First-principles data

r2SCAN gives a substrate-free layer, 1.29 nm thick, parallel to the (001) plane of platinum silicide (Pt<sub>2</sub>Si) (space group I4/mmm) (9 atomic layers, both faces Si-terminated) a geometry-optimised interlayer separation (layers 1 and 2 from the top) of 1.394 Å, a geometry-optimised interlayer separation (layers 2 and 3 from the top) of 1.522 Å and a geometry-optimised interlayer separation (layers 3 and 4 from the top) of 1.507 Å.